Simulation summary

Si, Nb_Si, charge 0, spin 1/2, about D2d symmetry, nucleus: Si with 4 Si at 2.35 to 2.36 Å, 3.84 Å from the atom with the most spin, mean of 4 alike
functional: PBEsol on HSE06 geometries
∫(ρ↑ − ρ↓) dV over the atom's Voronoi cell: 0.000 electrons

gas-phase dissociative ionization e⁻ + HfEt(NMe2) → Hf(NMe2) + C2H5⁺ + 2 e⁻
functional: PBE0-D3(BJ)//ωB97X-D3(BJ)
remark: not checked against measurements; the spin-orbit correction may lower a closed shell slightly too much
0 K thermochemical threshold energy: 10.88 eV